Computed values

Formula, Case, Theory, Remark, Result
substitutional C on an O site near the amorphous HfO2/amorphous In3GaZn2O8 interface, 2.5 Å into the a-In3GaZn2O8 from interface 1, r²SCAN, one site in one model; one charge is only metastable; the glass itself may hold the carrier; includes a wider rearrangement of the stack; its depth differs with its charge; the same calculation in HSE06 missed its lab check, transition level above valence band of amorphous In3GaZn2O8 (+6/+4) 1.56 eV; transition level above valence band of amorphous In3GaZn2O8 (+4/+2) 1.78 eV; transition level above valence band of amorphous In3GaZn2O8 (+2/-2) 1.95 eV
Zn on Al's site near the interface of amorphous Al2O3 on amorphous In3GaZn2O8, "1.3 Å into the amorphous Al2O3 from interface 1, at a site bonded to 4 O", HISS, one site in one model; a metastable level in HSE06; the same calculation in HSE06 missed its lab check, transition level above valence band of amorphous In3GaZn2O8 (0/-1) 1.29 eV